Calculated properties

Task: estimate the r²SCAN+rVV10 result for the reaction Si-C + HCl → Si-Cl + H-C of one molecule with one Si-C bond in amorphous Si₃₆N₂₂C₂₈H₅₄ (SiCN:H, [H] = 39 at.%) (for one representative 1.87 Å Si–C bond, attacked Si coordinated by 1 N and 3 C, leaving C by 2 H and 2 Si, at 105°, 113° and 117° to the breaking bond) (remark: not checked against measurements; the glass is a bond-switching model).
Answer: energy of the molecule beside the bond before it reacts (relative to the free gas and the empty glass) -0.37 eV

Task: estimate the r²SCAN+rVV10 result for the reaction Si-O + NH3 → Si-NH2 + H-O of one molecule with one Si-O bond in glassy Al₂SiO₅ (at a representative 1.66 Å Si–O bond, with the attacked Si coordinated by 4 O, and the leaving O by 1 Si and 2 Al at 106° and 116° to that bond) (remark: not checked against measurements; a learned potential made the glass; other bonds change too; the search is unsure in glasses with a metal).
Answer: energy of the molecule beside the bond before it reacts (relative to the free gas and the empty glass) -0.73 eV

Task: estimate the rev-vdW-DF2 on r²SCAN+rVV10 geometries result for the reaction P=O + HF → P(F)-OH of one molecule with one P=O bond in Si₃₂P₄O₇₄ supercell representing PSG with Si/P = 8 (attack on P at one representative 1.45 Å double bond whose O is attached to 1 P, with P–O distances of 1.45, 1.57, 1.57 and 1.58 Å around the attacked atom) (remark: not checked against measurements; the glass is a bond-switching model).
Answer: energy of the molecule beside the bond before it reacts (relative to the free gas and the empty glass) -0.66 eV

Task: estimate the r²SCAN on r²SCAN+rVV10 geometries result for the reaction Si-O + HCl → Si-Cl + H-O of one molecule with one Si-O bond in glassy Si₂N₂O (local geometry of one site picked for low-energy transition and final states: 1.63 Å bond from the attacked Si (3 O and 1 N ligands) to the leaving O (bound to 2 Si, 120° apart)) (remark: not checked against measurements; a learned potential made the glass).
Answer: energy of the molecule beside the bond before it reacts (relative to the free gas and the empty glass) 0.31 eV

Task: estimate the PBE0-D3(BJ) on r²SCAN+rVV10 geometries result for the reaction Al-O + CH3OH → Al-OCH3 + H-O of one molecule with one Al-O bond in glassy Al₂O₃ (one scissile bond of 1.73 Å selected for a low-lying transition state, with 4 O around the target Al and 3 Al around the leaving O, whose other bonds are at 127° and 134° to it) (remark: not checked against measurements; a learned potential made the glass; other bonds change too; the search is unsure in glasses with a metal; includes a lasting rearrangement of the glass).
Answer: energy of the molecule beside the bond before it reacts (relative to the free gas and the empty glass) 0.78 eV

Q: What does r²SCAN+rVV10 give for the reaction Si-OH + NH3 → Si-NH2 + H2O of one molecule with one Si-OH bond in amorphous SiO₂ (OH/Si = 1/6, modeled as Si₃₆O₇₅H₆) (at one 1.62 Å bond selected for low product energy, attacked Si coordinated by 4 O, leaving O by 1 H and 1 Si, Si–O–H angle 114°) (remark: not checked against measurements; the glass is a bond-switching model; other bonds change too)?
A: The energy of the molecule beside the bond before it reacts (relative to the free gas and the empty glass) is -0.55 eV.

Task: estimate the rev-vdW-DF2 on r²SCAN+rVV10 geometries result for the reaction Si-H + NH3 → Si-NH2 + H2 of one molecule with one Si-H bond in a-SiC:H (42 at.% H, Si₄₀C₄₄H₆₀) (at one 1.48 Å bond picked as typical, with the attacked Si bonded to 1 H, 1 C and 2 Si, and the leaving H to 1 Si) (remark: not checked against measurements; the glass is a bond-switching model).
Answer: energy of the molecule beside the bond before it reacts (relative to the free gas and the empty glass) -0.13 eV

Q: What does r²SCAN+rVV10 give for the reaction Si-CH3 + NH3 → Si-NH2 + CH4 of one molecule with one Si-CH3 bond in low-k organosilicate glass (SiCOH) with a 1:1 CH3:Si ratio (Si₂₂C₂₂O₃₃H₆₆ supercell) (for one representative 1.84 Å Si–C bond, attacked Si coordinated by 3 O and 1 C, leaving C by 3 H and 1 Si, at 109°, 111° and 113° to the breaking bond) (remark: not checked against measurements; the glass is a bond-switching model; other bonds change too)?
A: The energy of the molecule beside the bond before it reacts (relative to the free gas and the empty glass) is 0.35 eV.

Task: estimate the r²SCAN on r²SCAN+rVV10 geometries result for the reaction Si-O + H2O → Si-OH + H-O of one molecule with one Si-O bond in organosilica glass (SiCOH) with Si:CH3 = 3:2 (model composition Si₂₇C₁₈O₄₅H₅₄) (single typical site: bond length 1.61 Å, Si under attack with 4 O neighbors, departing O with 2 Si neighbors and a bond angle of 145°) (remark: not checked against measurements; the glass is a bond-switching model).
Answer: energy of the molecule beside the bond before it reacts (relative to the free gas and the empty glass) -0.34 eV

Task: estimate the r²SCAN on r²SCAN+rVV10 geometries result for the reaction Hf-O + H2O → Hf-OH + H-O of one molecule with one Hf-O bond in amorphous HfO2 (at one 2.08 Å bond picked for a low transition state, with the attacked Hf bonded to 6 O, and the leaving O to 3 Hf at angles of 106° and 147° to the bond) (remark: not checked against measurements; a learned potential made the glass; other bonds change too; the search is unsure in glasses with a metal).
Answer: energy of the molecule beside the bond before it reacts (relative to the free gas and the empty glass) -1.03 eV

Task: estimate the PBE0-D3(BJ) on r²SCAN+rVV10 geometries result for the reaction Si-C + H2O → Si-OH + H-C of one molecule with one Si-C bond in amorphous SiBCN with 8 at.% H (Si₂₈B₂₄N₅₄C₈H₁₀ model) (attack on Si bonded to 3 N and 1 C, cleaving one 1.93 Å bond to C that carries 2 B and 2 Si, at 95°, 112° and 129° to that bond, site chosen for low TS energy) (remark: not checked against measurements; the glass is a bond-switching model; this glass's gap and easiest reactions may be those of defects).
Answer: energy of the molecule beside the bond before it reacts (relative to the free gas and the empty glass) -0.66 eV

Task: estimate the PBE0-D3(BJ) on r²SCAN+rVV10 geometries result for the reaction Ti-O + H2O → Ti-OH + H-O of one molecule with one Ti-O bond in glassy TiSi₂O₆ (one site selected for a low-lying transition state and product, d(Ti–O) = 2.18 Å, ∠Ti–O–Ti = 92° and 98° involving this bond, attacked Ti with 6 O neighbors, leaving O with 3 Ti) (remark: not checked against measurements; a learned potential made the glass; other bonds change too; the search is unsure in glasses with a metal).
Answer: energy of the molecule beside the bond before it reacts (relative to the free gas and the empty glass) -0.99 eV

Task: estimate the r²SCAN on r²SCAN+rVV10 geometries result for the reaction Si-O + HF → Si-F + H-O of one molecule with one Si-O bond in SiOₓ glass (x = 1.75, simulated as Si₄₀O₇₀) (one bond chosen for product stability, 1.63 Å long, coordination 4 O at the attacked Si and 2 Si at the leaving O, angle at that O 139°) (remark: not checked against measurements; the glass is a bond-switching model).
Answer: energy of the molecule beside the bond before it reacts (relative to the free gas and the empty glass) -0.34 eV

Task: estimate the PBE0-D3(BJ) on r²SCAN+rVV10 geometries result for the reaction Si-C + H2 → Si-H + H-C of one molecule with one Si-C bond in organosilicate glass (SiCOH) with CH2 as a quarter of its bridges (modelled as Si32C16O48H32) (at one 1.88 Å bond picked for a low transition state, with the attacked Si bonded to 1 O and 3 C, and the leaving C to 2 H and 2 Si at angles of 107°, 108° and 117° to the bond) (remark: not checked against measurements; the glass is a bond-switching model).
Answer: energy of the molecule beside the bond before it reacts (relative to the free gas and the empty glass) -0.01 eV

Task: estimate the PBE0-D3(BJ) on r²SCAN+rVV10 geometries result for the reaction Zr-O + HCl → Zr-Cl + H-O of one molecule with one Zr-O bond in glassy ZrO₂ (one bond selected for low ETS, r = 2 Å, CN(attacked Zr) = 6 O, CN(leaving O) = 2 Zr, θ(Zr–O–Zr) = 146°) (remark: not checked against measurements; a learned potential made the glass; other bonds change too; the search is unsure in glasses with a metal).
Answer: energy of the molecule beside the bond before it reacts (relative to the free gas and the empty glass) 0.81 eV

Task: estimate the r²SCAN on r²SCAN+rVV10 geometries result for the reaction Si-N + CH3OH → Si-OCH3 + H-N of one molecule with one Si-N bond in Si₄₄N₆₂H₂₆ model of a-SiN:H with 20% hydrogen content (at one 1.79 Å bond picked for a low transition state and for a low product, with the attacked Si bonded to 1 H and 3 N, and the leaving N to 1 H and 2 Si at angles of 109° and 136° to the bond) (remark: not checked against measurements; the glass is a bond-switching model; includes a lasting rearrangement of the glass).
Answer: energy of the molecule beside the bond before it reacts (relative to the free gas and the empty glass) 0.55 eV

Task: estimate the r²SCAN on r²SCAN+rVV10 geometries result for the reaction Si-O + HF → Si-F + H-O of one molecule with one Si-O bond in non-crystalline SiO₂ of normal mass density from a bond-switching simulation (single typical site: bond length 1.63 Å, Si under attack with 4 O neighbors, departing O with 2 Si neighbors and a bond angle of 130°) (remark: not checked against measurements; the glass is a bond-switching model).
Answer: energy of the molecule beside the bond before it reacts (relative to the free gas and the empty glass) -0.36 eV

Q: What does r²SCAN+rVV10 give for the reaction P-O + HF → P-F + H-O of one molecule with one P-O bond in borophosphosilicate glass with three B and two P to 14 Si (modelled as Si28B6P4O75) (at one 1.56 Å bond picked as typical, with the attacked P bonded to 4 O, and the leaving O to 1 P and 1 Si at an angle of 151° to the bond) (remark: not checked against measurements; the glass is a bond-switching model)?
A: The energy of the molecule beside the bond before it reacts (relative to the free gas and the empty glass) is -0.58 eV.

Q: What does r²SCAN on r²SCAN+rVV10 geometries give for the reaction B-O + H2O → B-OH + H-O of one molecule with one B-O bond in B-doped silica glass with B/Si = 4/15 (simulated as Si₃₀B₈O₇₂) (one bond chosen for product stability, 1.37 Å long, coordination 3 O at the attacked B and 2 B at the leaving O, angle at that O 130°) (remark: not checked against measurements; the glass is a bond-switching model)?
A: The energy of the molecule beside the bond before it reacts (relative to the free gas and the empty glass) is -0.32 eV.

Q: What does PBE0-D3(BJ) on r²SCAN+rVV10 geometries give for the reaction Si-O + HF → Si-F + H-O of one molecule with one Si-O bond in amorphous SiOCN with 11% H (modelled as Si40O40N18C10H14) (at one 1.64 Å bond picked for a low product, with the attacked Si bonded to 3 O and 1 C, and the leaving O to 2 Si at an angle of 144° to the bond) (remark: not checked against measurements; the glass is a bond-switching model)?
A: The energy of the molecule beside the bond before it reacts (relative to the free gas and the empty glass) is 0.51 eV.

Q: What does r²SCAN on r²SCAN+rVV10 geometries give for the reaction Si-O + HCl → Si-Cl + H-O of one molecule with one Si-O bond in methyl-terminated OSG (SiCOH) with Me/Si ≈ 0.33 (Si₃₀C₁₀O₅₅H₃₀ cell) (representative scissile bond of 1.63 Å, attacked Si center bearing 3 O and 1 C, departing O 2-fold coordinated by Si with a bond angle of 144°) (remark: not checked against measurements; the glass is a bond-switching model)?
A: The energy of the molecule beside the bond before it reacts (relative to the free gas and the empty glass) is 0.51 eV.

Task: estimate the rev-vdW-DF2 on r²SCAN+rVV10 geometries result for the reaction Si-Si + NH3 → Si-NH2 + H-Si of one molecule with one Si-Si bond in SiOₓ glass (x = 1.5, simulated as Si₄₄O₆₆) (at one representative 2.29 Å bond, attacked Si coordinated to 2 O and 2 Si, leaving Si coordinated to 1 O and 3 Si at 101°, 104° and 110° to that bond) (remark: not checked against measurements; the glass is a bond-switching model).
Answer: energy of the molecule beside the bond before it reacts (relative to the free gas and the empty glass) -0.58 eV

Task: estimate the rev-vdW-DF2 on r²SCAN+rVV10 geometries result for the reaction Ge-O + H2 → Ge-H + H-O of one molecule with one Ge-O bond in glassy GeO₂ (single typical site: bond length 1.74 Å, Ge under attack with 4 O neighbors, departing O with 2 Ge neighbors and a bond angle of 126°) (remark: not checked against measurements; a learned potential made the glass).
Answer: energy of the molecule beside the bond before it reacts (relative to the free gas and the empty glass) -0.06 eV

Task: estimate the PBE0-D3(BJ) on r²SCAN+rVV10 geometries result for the reaction Si-N + NH3 → Si-NH2 + H-N of one molecule with one Si-N bond in amorphous Si4O5N2 (at one 1.71 Å bond picked as typical, with the attacked Si bonded to 4 N, and the leaving N to 3 Si at angles of 113° and 129° to the bond) (remark: not checked against measurements; a learned potential made the glass; other bonds change too).
Answer: energy of the molecule beside the bond before it reacts (relative to the free gas and the empty glass) 0.76 eV

Task: estimate the rev-vdW-DF2 on r²SCAN+rVV10 geometries result for the reaction In-O + H2O → In-OH + H-O of one molecule with one In-O bond in glassy In₂O₃ (one scissile bond of 2.02 Å selected for a low-lying transition state, with 6 O around the target In and 3 In around the leaving O, whose other bonds are at 98° and 138° to it) (remark: not checked against measurements; a learned potential made the glass; other bonds change too; the search is unsure in glasses with a metal).
Answer: energy of the molecule beside the bond before it reacts (relative to the free gas and the empty glass) -0.06 eV

Task: estimate the rev-vdW-DF2 on r²SCAN+rVV10 geometries result for the reaction Hf-O + H2O → Hf-OH + H-O of one molecule with one Hf-O bond in glassy HfSiO₄ (one scissile bond of 2.1 Å selected for a low-lying transition state, with 5 O around the target Hf and 3 Hf around the leaving O, whose other bonds are at 97° and 108° to it) (remark: not checked against measurements; a learned potential made the glass; the search is unsure in glasses with a metal).
Answer: energy of the molecule beside the bond before it reacts (relative to the free gas and the empty glass) -1.08 eV

Q: What does r²SCAN on r²SCAN+rVV10 geometries give for the reaction Si-N + H2O → Si-OH + H-N of one molecule with one Si-N bond in amorphous silicon nitride with excess silicon and 13 at.% incorporated H (SiN:H, simulated as Si₅₂N₅₆H₁₆) (at one 1.73 Å bond picked as typical, with the attacked Si bonded to 1 H, 2 N and 1 Si, and the leaving N to 3 Si at angles of 108° and 127° to the bond) (remark: not checked against measurements; the glass is a bond-switching model; other bonds change too)?
A: The energy of the molecule beside the bond before it reacts (relative to the free gas and the empty glass) is -0.40 eV.

Task: estimate the r²SCAN+rVV10 result for the reaction Si-F + HBr → Si-Br + HF of one molecule with one Si-F bond in Si₃₆F₈O₆₈ model of FSG (SiOF) containing 7 atom % F (attack at a single representative 1.58 Å bond, on a four-coordinate Si with F at 1.58 Å and O at 1.60, 1.60 and 1.63 Å, departing F bound to 1 Si) (remark: not checked against measurements; the glass is a bond-switching model).
Answer: energy of the molecule beside the bond before it reacts (relative to the free gas and the empty glass) -0.15 eV

Task: estimate the rev-vdW-DF2 on r²SCAN+rVV10 geometries result for the reaction Si-H + H2O → Si-OH + H2 of one molecule with one Si-H bond in amorphous Si₄₆N₃₂C₂₆H₂₈ (SiCN:H, [H] = 21 at.%) (single site chosen for low TS energy, bond length: 1.49 Å, attacked Si coordination: 1 H + 1 N + 2 C, leaving H coordination: 1 Si) (remark: not checked against measurements; the glass is a bond-switching model; this glass's gap and easiest reactions may be those of defects).
Answer: energy of the molecule beside the bond before it reacts (relative to the free gas and the empty glass) -0.84 eV